{"formula": "MgZnTi2O6", "sg": "R3, rhombohedral", "xc": "LDA", "remark": "doubtful: it includes the strain energy of another functional's geometry", "enthalpy of mixing ΔH_mix from the R-3 end members ZnTiO3 and MgTiO3 [meV/atom]": -2.438}